{"formula": "tetragonal Ba2 Mn1 O6 W1", "sg": "I4/mmm", "xc": "PBEsol+DMFT", "remark": "not the ground state", "largest lasting moment of a d shell in the paramagnet [μB]": 4.779, "largest instantaneous moment of a d shell [μB]": 4.802}